First-principles data

- monoclinic RbSbO2 in C2/c: r2SCAN first-neighbor distance r(Sb–O) 1.97 Å, first-neighbor distance r(Rb–O) 2.82 Å
- hcp elemental iron: r2SCAN (remark: has imaginary modes) largest imaginary phonon frequency -121 cm-1, phonon cutoff frequency 322 cm-1
- trigonal Li3TbBi2 in P-3m1, free carriers (electrons): HSE06 Seebeck coefficient at 600 K and a carrier concentration of 1e+18 cm⁻³ 1 μV/K, Seebeck coefficient at 600 K and a carrier concentration of 1e+19 cm⁻³ -34 μV/K, Seebeck coefficient at 600 K and a carrier concentration of 1e+20 cm⁻³ -166 μV/K, Seebeck coefficient at 600 K and a carrier concentration of 1e+21 cm⁻³ -87 μV/K
- orthorhombic Ba3SnO in Imma: r²SCAN + spin-orbit coupling (remark: The undoped crystal's own electrons and holes change the coefficient by 10 μV/K or more up to 10¹⁹ per cm³ at 300 K, up to 10²⁰ at 600 K and up to 10²⁰ at 900 K, and the second set's often at heavier doping and lower temperature too. Those values hang on the gap, and on giving electrons and holes the same relaxation time. r2SCAN usually makes a gap too narrow. HSE06 gives these bands a gap of 0.02 eV) conductivity-to-relaxation-time ratio (undoped, c direction, 300 K) 1.9 ×10¹⁸ per Ω m s, conductivity-to-relaxation-time ratio (undoped, c direction, 600 K) 4.8 ×10¹⁸ per Ω m s, conductivity-to-relaxation-time ratio (undoped, c direction, 900 K) 8.0 ×10¹⁸ per Ω m s
- orthorhombic CaCuO2 in Cmmm: r2SCAN rms displacement of O along the a axis at 298 K 0.074 Å, rms displacement u_rms of O along [010] at T = 298 K 0.080 Å, r.m.s. amplitude of thermal vibration of O along the c-axis at T = 298 K 0.110 Å
- triclinic SiAsS in P-1, hole carriers: r²SCAN + spin-orbit coupling largest ratio of power factor to scattering time at 300 K 6.4 ×10¹⁰ W/(m K² s), largest ratio of power factor to scattering time at 600 K 17 ×10¹⁰ W/(m K² s), largest ratio of power factor to scattering time at 900 K 29 ×10¹⁰ W/(m K² s)
- In4B6O15 in R3, holes: HSE06 + spin-orbit coupling Seebeck coefficient at 600 K and a carrier concentration of 1e+18 cm⁻³ 734 μV/K, Seebeck coefficient at 600 K and a carrier concentration of 1e+19 cm⁻³ 536 μV/K, Seebeck coefficient at 600 K and a carrier concentration of 1e+20 cm⁻³ 337 μV/K, Seebeck coefficient at 600 K and a carrier concentration of 1e+21 cm⁻³ 134 μV/K
- Ca3Zn3Al in Cmcm: r2SCAN ρ (I ∥ a) at 300 K 20 μΩ·cm, b-axis resistivity at 300 K 80 μΩ·cm, c-axis resistivity at 300 K 35 μΩ·cm
- trigonal K3Nb3O6(BO3)2 in P31m: r2SCAN wavenumber ν̃ of the most intense IR line 1228 cm-1, highest infrared intensity among the vibrational modes 6673 km/mol, IR intensity summed over all modes 36959 km/mol, highest polar longitudinal optical phonon frequency 1408 cm-1
- orthorhombic Al4VO7 in Cmcm: r²SCAN+U and HSE06 low-frequency dielectric constant 6.4
- tetragonal titanium trialuminide in I4/mmm, Ti 2p XPS peak, reference: titanium, in space group 194: r2SCAN binding energy with respect to EF 453.60 eV, core-level shift -0.20 eV, initial-state component of the XPS chemical shift -0.22 eV, final-state screening contribution to the chemical shift 0.02 eV
- trigonal Ba2H2Se in P-3m1: r²SCAN+rVV10 r.m.s. amplitude of thermal vibration of Ba along the c-axis at T = 298 K 0.103 Å, 298 K rms displacement ⟨u_⊥c²⟩^(1/2) of barium atoms 0.107 Å, r.m.s. amplitude of thermal vibration of H along the c-axis at T = 298 K 0.172 Å, 298 K rms displacement ⟨u_⊥c²⟩^(1/2) of hydrogen atoms 0.186 Å, r.m.s. amplitude of thermal vibration of Se along the c-axis at T = 298 K 0.109 Å, 298 K rms displacement ⟨u_⊥c²⟩^(1/2) of selenium atoms 0.109 Å
- TaON in I41md, holes: HSE06 + spin-orbit coupling Seebeck coefficient at 600 K and a carrier concentration of 1e+18 cm⁻³ 587 μV/K, Seebeck coefficient at 600 K and a carrier concentration of 1e+19 cm⁻³ 390 μV/K, Seebeck coefficient at 600 K and a carrier concentration of 1e+20 cm⁻³ 202 μV/K, Seebeck coefficient at 600 K and a carrier concentration of 1e+21 cm⁻³ 82 μV/K
- orthorhombic GeB4O7 in Pmn21: r2SCAN average frequency weighted by the Ge partial VDOS 161 cm-1, average frequency weighted by the B partial VDOS 840 cm-1, average frequency weighted by the O partial VDOS 603 cm-1
- orthorhombic TmCuB5O10 in Ibam: r2SCAN constant-volume specific heat capacity at 298 K 0.537 J g⁻¹ K⁻¹
- hexagonal LiBaAs in P-6m2: r²SCAN + spin-orbit coupling (remark: The undoped crystal's own electrons and holes change the coefficient by 10 μV/K or more up to 10¹⁸ per cm³ at 900 K, and the second set's often at heavier doping and lower temperature too. Those values hang on the gap, and on giving electrons and holes the same relaxation time. r2SCAN usually makes a gap too narrow. HSE06 gives these bands a gap of 1.20 eV) intrinsic carrier conc. (T = 600 K) 2.1e+15 cm^-3, intrinsic carrier conc. (T = 900 K) 1.7e+17 cm^-3
- orthorhombic Ba2ZnBi2 in Ibam: HSE06 + spin-orbit coupling undoped a-axis Seebeck coefficient at 300 K 57 μV/K, undoped a-axis Seebeck coefficient at 600 K 68 μV/K, undoped a-axis Seebeck coefficient at 900 K 65 μV/K, intrinsic Seebeck coefficient along the b axis at 300 K -18 μV/K, intrinsic Seebeck coefficient along the b axis at 600 K -27 μV/K, intrinsic Seebeck coefficient along the b axis at 900 K -34 μV/K
- Cu2ZnSiSe4 in I-4: r2SCAN ordinary index of refraction no (E ⊥ c) 2.895, refractive index for polarisation parallel to the c-axis 2.885
- wurtzite cadmium monoxide, free carriers (electrons): r²SCAN + spin-orbit coupling (remark: The undoped crystal's own electrons and holes change the coefficient by 10 μV/K or more up to 10¹⁸ per cm³ at 600 K and up to 10¹⁹ at 900 K, and the second set's often at heavier doping and lower temperature too. Those values hang on the gap, and on giving electrons and holes the same relaxation time. r2SCAN usually makes a gap too narrow. HSE06 gives these bands a gap of 1.10 eV) Seebeck coefficient at 600 K and a carrier concentration of 1e+18 cm⁻³ -136 μV/K, Seebeck coefficient at 600 K and a carrier concentration of 1e+19 cm⁻³ -113 μV/K
- triclinic Ag6CoF12 in P-1: r²SCAN+U (remark: without LO-TO splitting) highest Γ-point phonon frequency 497 cm-1
- Cu2Ga2TeSe3 in C2: HSE06 + spin-orbit coupling electrical conductivity per relaxation time σ/τ of the undoped material in its most conductive direction at 900 K 0.0023 ×10¹⁸ per Ω m s, intrinsic conductivity per relaxation time σ/τ at 900 K along the second most conductive axis 0.0022 ×10¹⁸ per Ω m s, smallest principal value of intrinsic σ/τ at 900 K 0.0021 ×10¹⁸ per Ω m s
- monoclinic gallium metaphosphate in Cc: r2SCAN (remark: signs depend on the cell's orientation) piezoelectric strain constant d11 0.3 pC/N, piezoelectric strain constant d12 0.6 pC/N, piezoelectric strain constant d13 0.6 pC/N, piezoelectric strain constant d15 0.7 pC/N, piezoelectric strain constant d24 -1.5 pC/N, piezoelectric strain constant d26 0.4 pC/N
- rhombohedral KZn4Sb3O12 in R3, hole carriers: r²SCAN + spin-orbit coupling (remark: The holes are so heavy that they may hop rather than move in bands, which the calculation assumes) Seebeck coefficient at 900 K and a carrier concentration of 1e+18 cm⁻³ 889 μV/K, Seebeck coefficient at 900 K and a carrier concentration of 1e+19 cm⁻³ 691 μV/K, Seebeck coefficient at 900 K and a carrier concentration of 1e+20 cm⁻³ 493 μV/K, Seebeck coefficient at 900 K and a carrier concentration of 1e+21 cm⁻³ 294 μV/K
- Ti3W2O12 in Pbcn: HSE06 ε_inf 4.16, n 2.04, birefringence 0.054, normal-incidence reflectivity from ε∞ 0.117, high-frequency polarizability α∞ 34.2 Å³ per formula unit
- monoclinic CaAu2(SO4)4 in C2/m: r2SCAN average frequency weighted by the Ca partial VDOS 170 cm-1, average frequency weighted by the Au partial VDOS 149 cm-1, average frequency weighted by the S partial VDOS 669 cm-1, average frequency weighted by the O partial VDOS 528 cm-1
- tetragonal RhGa3 in P42/mnm, free carriers (electrons): r²SCAN + spin-orbit coupling (remark: The undoped crystal's own electrons and holes change the coefficient by 10 μV/K or more up to 10²¹ per cm³ at 300 K, up to 10²¹ at 600 K and up to 10²¹ at 900 K, and the second set's often at heavier doping and lower temperature too. Those values, of which some even have their sign reversed, hang on the overlap, and on giving electrons and holes the same relaxation time. HSE06 gives these bands no gap) Seebeck coefficient at 600 K and a carrier concentration of 1e+18 cm⁻³ -1 μV/K, Seebeck coefficient at 600 K and a carrier concentration of 1e+19 cm⁻³ -2 μV/K, Seebeck coefficient at 600 K and a carrier concentration of 1e+20 cm⁻³ -4 μV/K, Seebeck coefficient at 600 K and a carrier concentration of 1e+21 cm⁻³ -26 μV/K
- rock-salt thallium monobromide in Fm-3m: r²SCAN+rVV10 and r²SCAN mean longitudinal optical phonon energy 14 meV
- tetragonal SrPdSn3 in I4mm: r2SCAN mean linear thermal expansivity at 1000 K 15.3 ×10⁻⁶ K⁻¹
- monoclinic AuCrSe4 in P2/m, for T = 300 K: r2SCAN phonon frequency below which 50% of the heat is carried for a grain size of 100 nm 64 cm-1, phonon frequency below which 90% of the heat is carried for a grain size of 100 nm 108 cm-1
- trigonal BaAgAlF6 in P312, hole carriers: r²SCAN + spin-orbit coupling (remark: The holes are so heavy that they may hop rather than move in bands, which the calculation assumes) largest ratio of power factor to scattering time at 300 K 2.6 ×10¹⁰ W/(m K² s), largest ratio of power factor to scattering time at 600 K 2.0 ×10¹⁰ W/(m K² s), largest ratio of power factor to scattering time at 900 K 1.6 ×10¹⁰ W/(m K² s)
- cubic LiRhO2: r2SCAN vibrational Helmholtz energy A_vib at 50 K 66 meV/atom, vibrational Helmholtz energy A_vib at 100 K 65 meV/atom, vibrational Helmholtz energy A_vib at 200 K 57 meV/atom, vibrational Helmholtz energy A_vib at 298 K 43 meV/atom, vibrational Helmholtz energy A_vib at 600 K -38 meV/atom, vibrational Helmholtz energy A_vib at 1000 K -200 meV/atom
- triclinic Ag2CuPO4 in P1: r2SCAN (remark: signs depend on the cell's orientation) piezoelectric constant e31 -0.19 C/m2, piezoelectric constant e32 0.34 C/m2, piezoelectric constant e33 -0.06 C/m2, piezoelectric constant e34 0.44 C/m2, piezoelectric constant e35 0.07 C/m2, piezoelectric constant e36 -0.30 C/m2